| Compound | Case | Method | Remark | Result |
|---|---|---|---|---|
| SiMe3(OH) adsorbed on Si(100)-(2×1), with one Cl on each dimer atom | undissociated, 0.85 molecules/nm² | RPBE-D3//r2SCAN+rVV10 | not checked against measurements | adsorption energy (negative if bound) -0.31 eV |
| gas-phase reaction CdH2 → CdH + H | - | a collision-limit estimate on ωB97M-V//PBE0-D3(BJ) | not checked against measurements | common logarithm of an upper bound on the high-pressure-limit rate constant in s⁻¹ at 200 °C -17.2; common logarithm of an upper bound on the high-pressure-limit rate constant in s⁻¹ at 300 °C -11.3; common logarithm of an upper bound on the high-pressure-limit rate constant in s⁻¹ at 400 °C -7.1 |
| the reaction Ir(C2H5)Cl2* + H* → IrCl2* + C2H6* on Ir(111) | - | harmonic transition-state theory on rev-vdW-DF2 | this method missed its lab check on barriers | lg(k_f/s⁻¹) at 200 °C, site-normalised, unit coverages 5.6; lg(k_f/s⁻¹) at 300 °C, site-normalised, unit coverages 6.9; lg(k_f/s⁻¹) at 400 °C, site-normalised, unit coverages 7.8 |
| CH3NCH(ads) → CH3N(ads) + CH(ads) on Mo(110) | - | harmonic transition-state theory on RPBE//rev-vdW-DF2 | - | log10 of the forward rate coefficient in s⁻¹ at 200 °C 5.2; log10 of the forward rate coefficient in s⁻¹ at 300 °C 6.6; log10 of the forward rate coefficient in s⁻¹ at 400 °C 7.6; log10 of the reverse rate constant in s⁻¹ at 300 °C, per site at unit coverages -4.0 |